With mBJ, we obtain for a neutral Si vacancy (site 1 of 3) in Ge3Si3N8 in Pm (28-atom cell) a calculated energy separation between the highest filled and lowest empty states of 1.882 eV.

In experiments on CoPt (CuAuI type, P4/mmm), the ordered moment is 1.6 μB (for Co, ordered). Calculations on CoPt intermetallic in No. 51 with AM05 yield a N(E) within ~0.2 eV of E<sub>F</sub> of 1.037 states/eV per atom, a mean Fermi velocity ⟨v<sub>F</sub>⟩ of 3.143 10⁵ m/s, a spin polarisation near the Fermi level of -60.17 % and a highest spin magnetic moment among all atomic sites of 1.861 Bohr magnetons.